| formula | symmetry | case | theory | remark | isotropic ²⁹Si hyperfine coupling a [MHz] | axial ²⁹Si hyperfine coupling b (A∥ = a + 2b) [MHz] |
|---|---|---|---|---|---|---|
| diamond cubic Si | Fd-3m | interstitial Si, charge -1, spin 1/2, about C2v symmetry, nucleus: Si with 4 Si at 2.29 to 2.46 Å, part of the defect and with the most spin, mean of 2 alike | PBEsol on HSE06 geometries | probably depends on the cell's size; sensitive to the k-mesh; the isotropic part lacks core polarization | -11.1 | -11.7 |
| beta-silicon nitride | #176 | S$_\text{N}$, charge -2, spin 1/2, on the N site with 3 Si at a mean 1.74 Å, about C1 symmetry, nucleus: Si with 4 N at 1.71 to 1.75 Å, 3.04 Å from the atom with the most spin | DD-PBE0 on HSE06 geometries | this charge is never the stable one; the isotropic part lacks core polarization | -62.5 | -3.26 |
| low quartz (silica) | - | F$_\text{O}$–Al$_\text{Si}$ complex, charge -1, spin 1/2, about C1 symmetry, nucleus: Si with 3 O at 1.63 to 1.65 Å, with the most spin | HSE06 | this charge is never the stable one; the isotropic part lacks core polarization | -1230 | -50.5 |
| 4H-SiC | P63mc | W on Si's site, 4H polytype, charge +1, spin 1/2, on the quasi-cubic site of Si, about Cs symmetry, nucleus: Si with 4 C at 1.87 to 1.90 Å, 3.14 Å from the atom with the most spin, mean of 2 alike | HSE06 | the isotropic part lacks core polarization | -16.6 | -1.33 |